Simulation summary

Formula & System & Theory & Remark & (+4/+2) charge transition level above the VBM of amorphous In$_3$GaZn$_2$O$_8$ [eV] \\
\hline
C_i point defect near the interface of a-HfO$_2$ on a-In$_3$GaZn$_2$O$_8$ & 0.9 Å into the amorphous In3GaZn2O8 from interface 2, bonded to 3 O at charge +4, bonded to 1 In + 2 O at charge +2 & HISS & one site in one model; one charge is only metastable; the glass itself may hold the carrier; includes a wider rearrangement of the stack; not converged with the cell's size; its depth differs with its charge; the same calculation in HSE06 missed its lab check & 3.64 \\